{"formula": "YAgTe2 (yttrium silver telluride)", "sg": "R-3m", "xc": "r2SCAN+rVV10", "ΔHf [eV atom⁻¹]": -1.0}
{"formula": "PdTa2S6 (palladium tantalum sulfide)", "sg": "C2/m", "xc": "r2SCAN+rVV10", "ratio of the largest to the intermediate principal plasma frequency": 2.9}
{"formula": "NaBF4", "sg": "I4_1/a", "xc": "DD-r2SCANH", "theoretical VBM–CBM gap [eV]": 15.2}
{"formula": "Li2GeTe3", "sg": "Imm2", "xc": "hybrid DFT (HSE06)", "cell volume per atom [Å³ per atom]": 30}
{"formula": "ThAg2As2 (thorium silver arsenide)", "sg": "P6_3/mmc", "xc": "hybrid DFT (HSE06)", "total magnetic moment per atom [μB/atom]": 0.0}
{"formula": "BiSnTe (bismuth tin telluride)", "sg": "P4/nmm", "xc": "r2SCAN+rVV10", "ρ [g/cm3]": 7.87, "decomposition energy ΔEd (compound minus competing phases) [meV atom⁻¹]": 68, "cohesive energy per atom [eV atom⁻¹]": 2.96, "N(EF) [per eV per atom]": 0.34}
{"formula": "NaAlTe2 (sodium aluminum telluride)", "sg": "I-42d", "xc": "r2SCAN+rVV10", "ΔHf [eV atom⁻¹]": -0.8}
{"formula": "Ti2TaGe", "sg": "P4/mmm", "xc": "DFT (r2SCAN)", "ρ [g/cm3]": 8.87, "decomposition energy ΔEd (compound minus competing phases) [meV atom⁻¹]": 117, "cohesive energy per atom [eV atom⁻¹]": 5.69, "N(EF) [per eV per atom]": 0.78}